Computed values

formula  method  remark  result
Zn–Cl bond scission of ZnCl* to Zn* + Cl* over Ru(0001)  harmonic transition-state theory on rev-vdW-DF2  this method missed its lab check on barriers  log10(k$_{f}$/s⁻¹) at 200 °C 11.9; log10(k$_{f}$/s⁻¹) at 300 °C 11.9; log10(k$_{f}$/s⁻¹) at 400 °C 11.9; log10 of the backward rate constant in site⁻¹ s⁻¹ at 300 °C and unit coverages 7.3
Mo(C$_{6}$H$_{6}$)(CO)$_{3}$* fragmentation step giving Mo(C$_{6}$H$_{6}$)(CO)$_{2}$* + CO* on an Mo(110) slab  harmonic transition-state theory on r2SCAN+rVV10//rev-vdW-DF2  the same calculation in rev-vdW-DF2 missed its lab check on barriers; it probably has a faster way to split  log10(k$_{f}$/s⁻¹) at 200 °C 8.3; log10(k$_{f}$/s⁻¹) at 300 °C 9.2; log10(k$_{f}$/s⁻¹) at 400 °C 9.8; log10 of the backward rate constant in site⁻¹ s⁻¹ at 300 °C and unit coverages 4.8; log10 of the probability of reaction per surface impingement from the gas at 300 °C 0.0